| compound | space group | method | formation energy [eV per atom] |
|---|---|---|---|
| Zr<sub>2</sub>PdCu<sub>2</sub> | #127 | DFT-r2SCAN | -0.32 |